Calculated properties

According to ωB97M-V//ωB97X-D3(BJ), the gas-phase dissociation NbF4(NHtBu)⁻ → NbF4 + NHtBu⁻ (remark: not checked against measurements) has a dissociation energy at 0 K of 4.29 eV. At the r2SCAN molecular dynamics level, a PKA on the F sublattice of AlF₃ (α-AlF3 structure, bonded to 2 Al, 176-atom cell at 0 K, kicked about 3° off [0001], 54° from pointing at a bonded neighbour, on a line that passes 0.8 Å from the F atom 4.1 Å ahead) shows a greatest kinetic energy of any other atom (after a recoil of 11.9 eV) of 1.2 eV, a greatest kinetic energy of any other atom (after a recoil of 14.3 eV) of 1.3 eV, a greatest kinetic energy of any other atom (after a recoil of 15.7 eV) of 1.4 eV and a greatest kinetic energy of any other atom (after a recoil of 17.2 eV) of 1.5 eV. According to HSE, a defect pair of Cl on the C site and Sc on the Si site in 4H-CSi (4H polytype, charge -1, spin 1/2, on the hexagonal site of C and the quasi-cubic site of Si, about C1 symmetry, nucleus: C with 4 Si at 1.88 to 1.89 Å, 4.38 Å from the atom with the most spin) has an isotropic ¹³C hyperfine coupling a of 23.7 MHz, an axial ¹³C hyperfine coupling b (A∥ = a + 2b) of 1.41 MHz, a net spin on the atom (in its Voronoi cell) of 0.015 electrons, a net s spin on the atom (in its PAW sphere) of 0.003 electrons and a net p spin on the atom (in its PAW sphere) of 0.007 electrons. At the DD-r2SCAN level, Re on the Ti site in rutile O₂Ti (net spin 2 μB at charge +1 and 3 μB at charge 0, in a metastable form at charge +1) (remark: depends on the cell's size; the host also self-traps holes; such values missed their lab check) shows a vertical emission energy if radiative (hole capture at charge 0) of 1.50 eV and a vertical photoionization energy (hole release from charge +1) of 3.09 eV. According to LAK on r2SCAN geometries, a hydroxyl's H at interstitial H (charge -1; with two electrons trapped on metals) in amorphous InGaZnO4 of low density (4.75 g/cm³) (remark: such values missed their lab check, which had only other elements; a learned potential made the glass; some sites may ionize in a larger cell; some sites aren't minima in HSE06; some sites include a lasting rearrangement of the glass; most sites are probably less stable than at charge +1) has a size of the quadrupole coupling C_Q of ²H (mean over 34 sites) of 0.257 MHz, a size of the quadrupole coupling C_Q of ²H (lowest of 34 sites) of 0.158 MHz, a size of the quadrupole coupling C_Q of ²H (highest of 34 sites) of 0.320 MHz and a scatter (1σ) of the size of the quadrupole coupling C_Q of ²H (over 34 sites) of 0.048 MHz. According to HSE, an unbroken Si-O bond near the interface between amorphous SiO₂ and β-Ga₂O₃(2̄01) (1.7 Å into the amorphous SiO2 from interface 1, total charge 0, reaction: Si-O + a free H atom → Si• + H-O) (remark: one path at one site in one model; the bonds that change differ from those named; an end point may not be fully relaxed; a higher saddle may be missing; more than one step, with one saddle converged; the path dips below its start; the reactants have a lower arrangement; not checked against measurements) has a forward barrier of 0.79 eV. At the RPBE ΔSCF on r2SCAN+rVV10 geometries level, an O atom (bonded to C and Si, and to Cu of the surface; one of 2 alike) of intact adsorbed SiMe(OMe)3 on bare Cu(111) (coverage 1.14 per nm²) (remark: not checked against measurements; the hole is probably overscreened in this small cell) shows a core-level O 1s binding-energy shift (relative to O bonded to C and Si in gaseous SiMe(OMe)3, after adding the adsorbate-free surface's work function) of -0.27 eV. According to optB88-vdW//rev-vdW-DF2, the reaction Si3H8* + Cl* → SiH3SiH2SiH2* + HCl* on Si-terminated PtSi(011) (axes b < a < c) precovered with 6.3 Cl per nm² (1.58 nm² cell) (remark: the same calculation in rev-vdW-DF2 missed its lab check on clean surfaces' barriers) has a reverse activation barrier from the separately adsorbed products of 1.28 eV and an energy of the transition state less that on the clean surface, both relative to the gas of 1.71 eV. At the RPBE//rev-vdW-DF2 level, an Al/Cu-terminated θ-CuAl₂(101) slab with adsorbed NH (1.41 nm² cell) (remark: not checked against measurements; the surface itself rearranges) shows a mean formation energy per adsorbate (10.7 per nm², against NH3(g) and H2(g)) of -0.24 eV and a mean formation energy per adsorbate (12.8 per nm², against NH3(g) and H2(g)) of -0.20 eV. According to HSE06 on r2SCAN geometries, an O atom (bonded to 1 Ga and 3 Zn; to 1 Ga and 2 Zn without the defect; 2.42 Å from the defect) at an O vacancy (charge +2; the missing O was bonded to 2 Ga and 2 Zn; nearest metals Zn at 2.1 Å, Ga at 2.2 Å, Ga at 2.5 Å, Zn at 2.6 Å and Zn at 3.1 Å) in amorphous Ga-Zn oxide (Ga:Zn = 1:2) (remark: such values missed their lab check; a learned potential made the glass; includes a lasting rearrangement of the glass) has a quadrupole coupling C_Q of ¹⁷O of -2.77 MHz. According to transition-state theory on r2SCAN+rVV10, the reaction Si-CH3 + HBr → Si-Br + CH4 of one molecule with one Si-CH3 bond in methyl-terminated OSG (SiCOH) with Me/Si = 1.0 (Si₂₂C₂₂O₃₃H₆₆ cell) (at one 1.84 Å bond picked as typical, with the attacked Si bonded to O at 1.62, O at 1.63, O at 1.63 and C at 1.84 Å, and the leaving C to 3 H and 1 Si at angles of 111°, 111° and 111° to the bond) (remark: not checked against measurements; the glass is a bond-switching model; may be several orders of magnitude too high; no tunnelling or back reaction) has a log10 of the rate constant in s⁻¹ (once the molecule is beside the bond, 25 °C) of -15.5 and a log10 of the rate per bond in s⁻¹ (in equilibrium with the gas at 1 bar, 25 °C) of -21.4. According to RPBE + transition-state theory with a kT/h prefactor, an intact Al–O bond close to the SiO₂/polar-face Al₀.₂₅Ga₀.₇₅N interface (0.1 Å into the amorphous SiO2 from interface 1, the metal face, (0001), of Al0.25Ga0.75N against SiO2, total charge 0, reaction: Al-O + H2 → Al-H + H-O) (remark: one path at one site in one model; the reactants have a lower arrangement; not checked against measurements) has a log10 of the zero-point-corrected forward rate per second (at 125 °C) of 6.1 and a log10 of the zero-point-corrected forward rate per second (at 400 °C) of 9.1. According to rev-vdW-DF2//r2SCAN+rVV10, the removal of one surface atom as ZrI(g) on initially clean ZrN(100) after adsorption of 7.2 I atoms per nm² (0.84 nm² cell) (remark: not checked against measurements; an upper bound) has a removal energy (at the easiest site found, with any ligands taken from the surface) of 8.00 eV. According to rev-vdW-DF2, SiH3N(CH3)2 adsorbed on Ni/Si-terminated NiSi(111) precovered with 3.5 N(CH3)2 per nm² (1.16 nm² cell) (remark: an adsorbed state may be short-lived) has a longest C-N bond length within the adsorbate of 1.46 Å, a N-Si bond length within the adsorbate of 1.73 Å and a longest Si-H bond length within the adsorbate of 1.50 Å. According to LDA, polar orthorhombic (Pca21) Hf₀.₅Zr₀.₅O₂ with Sc on 3.12% of the cation sites and F on 1.56% of the anion sites (stress-free, one quasi-random Zr16Hf15ScO63F cell, uniform polarization reversal with oxygen crossing the cation planes, through Pbcm) (remark: not checked against measurements) has a switching barrier of 144.2 meV per formula unit, an energy of the reversed state relative to the start, with the dopants left in place of 0.4 meV per formula unit and a spontaneous polarization (half the charge switched along c) of 65.9 μC/cm². At the HSE level, an O vacancy holding one H in amorphous In-Ga-Sn oxide (In:Ga:Sn = 1:1:1) (remark: a learned potential made the glass; not checked against measurements; the RPA puts such levels lower in energy; some of its traps are shallow in r2SCAN, and may ionise in a larger cell; at some sites another trap is over 1 eV lower) shows a standard deviation over sites of the transition level (+1/-1) of 0.24 eV and a standard deviation over sites of the transition level (+1/-1, after any downhill hop at each charge) of 0.34 eV. At the r2SCAN+rVV10 level, the etch step *Sn + *OH + HF(g) → *Sn-F + H2O(g) (HF turning OH into H2O) on hydroxylated rutile SnO2(110), with 4.7 terminal OH and 4.7 bridging OH per nm² (1.29 nm² cell) (remark: sensitive to the slab's thickness) shows a change in the cell's outward dipole (after the step, with any gaseous product gone, from the surface before the step) of -0.13 e Å. According to RPBE on rescaled rev-vdW-DF2 geometries, Ag in place of one Ti atom 0.6 Å below the Si/Ti-terminated C54-TiSi2(131) surface (axes a < b < c) (remark: the same calculation in rev-vdW-DF2 missed its lab check on pure metals) has a substitution energy (Ag taken from solid Ag, Ti returned to solid Ti) of 2.17 eV and a segregation energy (from the like site 4.6 Å deep, negative if this site is favored) of -0.81 eV. At the HSE level, K on the Si site in hafnon (HfO₄Si) shows a distance from the K atom to its nearest neighbour, O (charge +3) of 2.33 Å, a displacement of the K atom from the lattice site (charge +3) of 1.28 Å, a distance from the K atom to its nearest neighbour, O (charge +2) of 2.26 Å, a displacement of the K atom from the lattice site (charge +2) of 1.45 Å, a distance from the K atom to its nearest neighbour, O (charge +1) of 2.25 Å and a displacement of the K atom from the lattice site (charge +1) of 1.45 Å. At the r2SCAN+rVV10 level, polar Pca2₁ ZrO₂ containing Ga on 6.25% of cation sites together with compensating O-site vacancies on 1.56% of O sites ((001) film at +3% biaxial strain, one quasi-random Zr30Ga2O63 cell, uniform polarization reversal with oxygen crossing the cation planes, through Pbcm) (remark: the polar phase is strongly distorted) shows a volume per cation site (at the transition state) of 34.01 Å³ and a calculated band gap (at the transition state) of 3.37 eV. According to HSE, Cl at a regular As–As bond near the interface of Al₂O₃ on In₀.₅Ga₀.₅As(001) with an As-terminated surface (1.2 Å into the In0.5Ga0.5As from interface 1, the upper As-terminated (001) face of In0.5Ga0.5As against Al2O3) (remark: one site in one model; the passivant doesn't stay bonded at the defect; includes a wider rearrangement of the stack; this method missed its lab check) has a transition level above valence band of In0.5Ga0.5As (0/-1) of 0.12 eV. At the r2SCAN with semicore states level, an In atom (bonded to 5 O at 2.12 to 2.18 Å) (the higher in coupling of 2 such) in amorphous form of In₂O₃ (defect-free, quenched sample 7) (remark: such values missed their lab check, which had only other elements; a learned potential made the glass) shows a quadrupole coupling C_Q of ¹¹⁵In of 426 MHz. According to r²SCAN, a Ga atom (bonded to 5 O; 2.59 Å from the defect) at interstitial H (charge -1; as a hydroxyl; nearest metals Ga at 2.5 Å, Ga at 2.6 Å, Ga at 2.6 Å, In at 2.8 Å and In at 2.8 Å) in amorphous phase of In-Ga-Zn-O with 3:2:1 cation stoichiometry (remark: not checked against measurements; a learned potential made the glass; it may ionize in a larger cell; metals trap two of the electrons, and in HSE06 such forms are almost never as stable as charge +1; includes a lasting rearrangement of the glass; without the cell's charged background, about 0.2 eV higher per unit of positive charge; with the core hole its sign may differ) has an initial-state Ga 1s binding-energy shift (relative to its element's mean in the defect-free film) of 0.20 eV and an initial-state Ga 1s binding-energy shift (relative to the same atom without the defect) of 0.24 eV. At the r2SCAN+rVV10//rev-vdW-DF2 level, the reaction IrCp(CO)2* + O* → Ir(CO)2* + cyclo[CH(O)CHCHCHCH]* on Ir(111) precovered with 7.4 O per nm² (1.61 nm² cell) (remark: the same calculation in rev-vdW-DF2 missed its lab check on clean surfaces' barriers; the barrier may be far too high, as the path may not begin at the reactant's lowest pose; the barrier may be too low, as DFT didn't follow the whole path; a lower path may have been missed; DFT didn't follow the whole path) shows an activation barrier from the separately adsorbed reactants of 2.79 eV.